DFT results

HSE06 on r2SCAN geometries gives a Zn atom (bonded to 4 O; 2.46 Å from the defect) at interstitial H (charge +1; as a hydroxyl; nearest metals Zn at 2.5 Å, Zn at 2.5 Å, In at 2.7 Å, In at 2.7 Å and In at 2.8 Å) in amorphous InZnO_x (In/Zn = 5/1) (remark: such values missed their lab check; a learned potential made the glass) a C_Q(⁶⁷Zn) of 23.9 MHz.